r2SCAN gives AlHfTaO6 [P21/c] a K0 of 155 GPa.
r2SCAN gives Ca2Y2Sc2ZrTiO12 [Pc] a K0 of 176 GPa.
r2SCAN gives BiZrO4 [P-1] a K0 of 116 GPa.
r2SCAN predicts that Ba2GeS4 [Pnma] has a K0 of 35 GPa.
r2SCAN predicts that LaSi3O2 [P-3m1] has a K0 of 109 GPa.
r2SCAN predicts that CsK3ZnO3 [Cc] has a K0 of 33 GPa.
r2SCAN+rVV10 predicts that Sr3SnTe4 [R-3m] has a K0 of 39 GPa.
r2SCAN gives Mn3Al2Si4 [C2] a K0 of 142 GPa.
r2SCAN+U predicts that RaNiO3 [P63/mmc] has a K0 of 95 GPa.
r2SCAN gives Tl2Sb2O(PO4)2 [P2_1/c] a K0 of 17 GPa.
r2SCAN predicts that Mg2NbO2F3 [Pmn2_1] has a K0 of 125 GPa.
r2SCAN gives PbBiSbTe [R3m] a K0 of 30 GPa.
r2SCAN+rVV10 predicts that SrPtSb2 [Cmcm] has a K0 of 71 GPa.
r2SCAN+rVV10 predicts that SrPbSe2 [I4_1/amd] has a K0 of 50 GPa.
r2SCAN+U gives Cs3CuO3 [Pbca] a K0 of 30 GPa.
r2SCAN gives Ta4CN3 [P-6m2] a K0 of 343 GPa.
r2SCAN predicts that Hf2TiIr3Bi2Sb [I-4m2] has a K0 of 157 GPa.
r2SCAN gives LiGa2TaN4 [Pc] a K0 of 138 GPa.
r2SCAN gives Pd5CuHg3 [C2/m] a K0 of 142 GPa.
r2SCAN predicts that TaTcSi [P-62m] has a K0 of 259 GPa.
r2SCAN gives LaScPd2Bi2 [R3m] a K0 of 83 GPa.
r2SCAN+rVV10 gives La4BiPdSe3 [R3m] a K0 of 66 GPa.
r2SCAN+U gives MoF3 [R-3c] a K0 of 26 GPa.
r2SCAN+rVV10 gives Cs2PtC18H18Cl6 [P-3m1] a K0 of 44 GPa.
r2SCAN predicts that Cs2CuVTe3S [P-1] has a K0 of 14 GPa.
r2SCAN gives ZnGa2SiAs4 [I-4] a K0 of 75 GPa.
r2SCAN+U predicts that FeAuO2 [P41212] has a K0 of 90 GPa.
r2SCAN+rVV10 predicts that BaPrAuS3 [Cmcm] has a K0 of 57 GPa.
r2SCAN+rVV10 predicts that RuSi2Se2 [P2_1/c] has a K0 of 121 GPa.
r2SCAN predicts that Li5Sr2Mg2O2F9 [P4mm] has a K0 of 85 GPa.
r2SCAN+U predicts that Li3MoO4 [Pc] has a K0 of 84 GPa.
r2SCAN gives PaNiC2 [P4/nmm] a K0 of 241 GPa.